- NaLaVO4 (No. 129), -1.5% uniaxial strain along [001]: SevenNet-0 (machine-learned potential) (remark: not the ground state) energy difference ΔE with respect to the unstrained lattice 0.614 meV atom⁻¹, uniaxial stress σ (positive in tension) -0.950 GPa
- GeSbSe3 (R-3), +1% uniaxial strain along [1-100], other dimensions held: r2SCAN+D3(BJ) energy difference ΔE with respect to the unstrained lattice 0.655 meV atom⁻¹, uniaxial stress σ (positive in tension) 0.777 GPa
- PdTe2 (P-3m1), -2.25% uniaxial strain along [0001], other dimensions held: PET-OMat-S (machine-learned potential) energy difference ΔE with respect to the unstrained lattice 2.985 meV atom⁻¹, uniaxial stress σ (positive in tension) -1.680 GPa
- In3AlP4 (No. 160), +0.75% shear strain between [11-20] and [0001]: GFN1-xTB (tight binding) energy difference ΔE with respect to the unstrained lattice 0.106 meV atom⁻¹, shearing stress (τ) 0.177 GPa